Computed values

The (11-20) face of Na2TaNbO6 (R-3) (thickness t = 5.5 Å) was studied in PBE, where its mean NN distance equals 1.946 Å, its separation of the film's two opposite outermost atomic planes equals 4.763 Å and its shortest interatomic distance d_min equals 1.784 Å.
The (100) face of Sr2ZrTiO6 (I4/m) (thickness t = 11.1 Å) was studied in HSE06+D3(BJ), where its E_vac − E_CBM equals 2.4 eV.